DFT results

Formula	Space group	System	Method	Remark	Result
CaCoRuSi2	Cmme	-	DFT-r2SCAN	-	volume 15.9 Å³/atom
BaMn2Bi2	P-3m1	-	r2SCAN+rVV10	-	density 6.99 g/cm³; energy above competing phases 62 meV/atom; cohesive energy 3.33 eV/atom
NaLaGd6Zr2N10	P-6m2	-	DFT-r2SCAN	the magnetic order is undecided	largest atomic moment 6.92 μB; magnetisation 1.64 T; lead of parallel spins over the best other order 0.0 meV per magnetic atom
Be5Ge2Si3N10	P2_1	-	DFT-r2SCAN	-	shear modulus 177 GPa; Young's modulus 422 GPa
Ni3CuZn4	I4/mmm	(213) face, no spin	DFT-r2SCAN	-	surface energy 1.78 J/m2
La4CuAl3O12	R-3c	-	DFT-r2SCAN	-	density 6.67 g/cm³; energy above competing phases 29 meV/atom; cohesive energy 6.47 eV/atom
Rh11PdIn20Ga4Te4	Amm2	-	DFT-r2SCAN	-	volume 20.3 Å³/atom
Cd7InP16	P1	-	r2SCANh	-	volume 23.4 Å³/atom
Li2InAlTeSe3	Pc	substitutional Sb impurity at the Te site (Sb_Te)	the study of a defect (r2SCAN+rVV10, against HSE06's band edges)	-	defect's formation energy in mid-gap, under the growth that favours it 1.39 eV
NaCaAsO4	Cmcm	-	r2SCAN+rVV10	-	density 3.55 g/cm³; energy above competing phases 19 meV/atom; cohesive energy 4.86 eV/atom
Mg3AsN	P6_3/mmc	neutral N vacancy (V_N), N-rich	DFT-r2SCAN	-	formation energy 3.78 eV
KCu5Si3	Cmcm	-	DFT-PBEsol	-	bulk modulus 94 GPa